Simulation summary

1. orthorhombic CaHf2O5 in Cmcm: r2SCAN D_calc 6.85 g/cm3, ΔE vs. competing phases 50 meV/atom, cohesive energy per atom 7.31 eV per atom
2. rhombohedral Ce6SiO12 in R-3: PBEsol highest magnetic moment on any atom 0.58 μB, magnetization 0.18 T, absolute value of the spin polarization at E_F 100 %, FM stabilisation energy against the most favourable competing order 10 meV per magnetic atom